Simulation summary

We ran GGA-PBEsol on TaNi6Sn (P4/mmm) (at the lattice parameters of TaPt6Sn) and found that its lowest zone-center optical phonon frequency (negative if imaginary) is -46.80 cm⁻¹.